SiHN(C(CH3)(NCH(CH3)2))(CH(CH3)2)* → iPr-amd* + SiH* on Cu(111) (iPr-amd: N,N'-diisopropylacetamidinate) was studied in harmonic transition-state theory on rev-vdW-DF2 (remark: this method missed its lab check on barriers), where its log10 of the forward rate constant in s⁻¹ (200 °C) equals 7.1, its log10 of the forward rate constant in s⁻¹ (300 °C) equals 8.1, its log10 of the forward rate constant in s⁻¹ (400 °C) equals 8.8 and its log10 of the backward rate constant in s⁻¹ (300 °C, per site at unit coverages) equals 10.1.
A hydrogen–aluminum defect pair (H(i)–Al(Si)) in Si2N2O (space group Cmc2_1) (charge 0, C1 symmetry, atom: the defect's H, with 1 N as neighbours) was studied in r²SCAN, where its single-atom (Einstein) wavenumber (stiffest axis, with all other atoms held) equals 3199 cm-1, its single-atom (Einstein) wavenumber (middle axis, with all other atoms held) equals 1132 cm-1 and its single-atom (Einstein) wavenumber (softest axis, with all other atoms held) equals 959 cm-1.
the gas-phase reaction HfCl3(NiPr2) → HfHCl3 + iPrN=CMe2 was studied in ωB97M-V//PBE0-D3(BJ) (remark: not checked against measurements), where its reaction enthalpy at 298 K equals 210.3 kJ/mol, its Gibbs energy of reaction at 298 K and 1 bar equals 152 kJ/mol, its Gibbs energy of reaction at 500 K and 1 bar equals 110 kJ/mol and its Gibbs energy of reaction at 700 K and 1 bar equals 69 kJ/mol.
Germanium on the aluminum site (Ge(Al)) in NiAl (space group Pm-3m) was studied in r²SCAN + defect scattering theory (remark: not checked against measurements), where its residual resistivity in the dilute limit equals 0.681 μΩ cm per at.%.
A surface Al atom (bonded to 4 O, and to C of the adsorbate; 1.5 Å below the adsorbate-free surface's top heavy atom) beside intact adsorbed CH2 on amorphous Al2O3 with 7.2 OH groups/nm² (surface coverage 0.90 nm⁻²) was studied in PBEsol ΔSCF on r²SCAN+rVV10 geometries (remark: one small patch, and a learned potential made the glass; the surface is metastable, as it has a lower form; at best metastable, as a reacted form is lower; a bond of the surface opens), where its core-level Al 2p3/2 binding-energy shift (relative to the substrate's own line) equals 0.21 eV.
Within r²SCAN with HSE06 band edges, silver on the carbon site (Ag(C)) in β-SiC (under the most favourable growth conditions for the dopant, Δμ_Ag = 0 eV and Δμ_C = -0.59 eV relative to the elemental phases) (remark: not converged with the cell's size; an unsure finite-size correction; not checked against measurements) is found to have a formation energy with Fermi level at valence band top (charge +3) of 2.59 eV.
Within r²SCAN, the mid-slip configuration for 1/3[1-100] on (0001) in chemically random hcp Ru0.5Re0.5 (without solute segregation) (remark: not checked against measurements) is found to have a generalized stacking fault energy of 921 mJ/m².
the reaction RhH(PF3)* → RhH* + PF3* on Si-terminated MnP-type RhSi(011) (axes b < a < c) was studied in rev-vdW-DF2 (remark: this method missed its lab check), where its activation barrier from the adsorbed reactant equals 1.48 eV.
gaseous MnCp(CO)2(PEt3) was studied in ωB97M-V//PBE0-D3(BJ), where its ground-state spin multiplicity equals 1.
Within rev-vdW-DF2, Br in place of one Si atom 5.6 Å below the Si-terminated ZrSi2(021) surface (axes c < a < b) (remark: this method missed its lab check on pure metals) is found to have a substitution energy (Br taken from gaseous HBr minus ½ H2, Si returned to solid Si) of 2.24 eV.
a free-standing (101) film of 5 cation layers cut from tetragonal (P42/nmc) HfO2 (indexed on a 3.6 × 3.6 × 5.2 Å cell, with 3 NH3 taken up on each face per 45 Å² cell) was studied in r²SCAN+rVV10 (remark: not checked against measurements; it may have no barrier to the lower form; only metastable), where its mean bond length in cation layer 1 (counted from the surface, mean of both faces) equals 2.131 Å, its mean bond length in cation layer 2 (counted from the surface, mean of both faces) equals 2.120 Å and its mean bond length in cation layer 3 (counted from the surface, mean of both faces) equals 2.135 Å.
the transition state of the gas-phase protolysis RuF5 + N2H4 → Ru(NH2NH)F4 + HF (doublet path) was studied in ωB97X-D3(BJ), where its magnitude of the imaginary frequency equals 770 cm-1, its total Hirshfeld charge on the first reactant's atoms equals -0.62 e and its net spin population on the first reactant's atoms equals 1.07.
the gas-phase reaction (CH3)2NNH2 → CH3NNH2 + CH3 was studied in a collision-limit estimate on r²SCAN-D4//PBE0-D3(BJ) with Lindemann falloff (remark: not checked against measurements), where its log10 of an upper bound on the rate constant in s⁻¹ (300 °C, in 100 Pa of N2) equals -3.0.
Within r²SCAN+rVV10, the etch step F2(g) → F (near the surface, with no covalent bond to it) + F (on 1 B) (F2 breaking its F-F bond) on monolayer h-BN (computational cell spanning 1.35 nm² in the surface plane) (remark: a structure isn't fully relaxed) is found to have a zero-point correction to the reaction energy (from the separated reactants to the product) of -0.05 eV.
Within transition-state theory on r²SCAN+rVV10 with PBEsol's prefactor, a Ru monomer on V(110) (remark: this method missed its lab check on barriers; the slab's magnetism may be an artefact) is found to have a rate per path of hopping in the easiest direction (25 °C) of 2.4e+06 s⁻¹, a rate per path of hopping in the easiest direction (100 °C) of 3.5e+07 s⁻¹, a rate per path of hopping in the easiest direction (250 °C) of 7.7e+08 s⁻¹ and a rate per path of hopping in the easiest direction (400 °C) of 4.3e+09 s⁻¹.
Within RPBE-D3//r²SCAN+rVV10, BuPO3H2 adsorbed on hydroxylated monoclinic ZrO2(-111), with 4.5 bridging OH per nm² (adsorbed without dissociation, 0.75/nm²) (remark: not checked against measurements; at best metastable, as a reacted form is lower in r2SCAN+rVV10) is found to have an adsorption energy (negative if bound) of -1.91 eV.